First-principles data

tetragonal Be1 Hg4 Se5 (I-4) (+1% biaxial strain in the (001) plane) was studied in PET-OMAD-S (machine-learned potential), where its volume equals 25.9 Å³ per atom.